Computed values

At the r2SCAN+rVV10 level, a surface O atom (bonded to 3 Zr, and to Mo of the adsorbate; 0.7 Å below the adsorbate-free surface's top heavy atom) beside intact adsorbed MoOCl4 on (-111)-oriented monoclinic ZrO2 after surface hydroxylation (4.5 × 10¹⁴ OH/cm² in bridging sites) (surface concentration Γ = 0.75 nm⁻²) (remark: a bond of the surface opens) shows a smallest bond length d(O–Zr) of 2.30 Å, a longest O–Zr bond length of 2.43 Å and a d(O–Mo_ads) of 2.07 Å.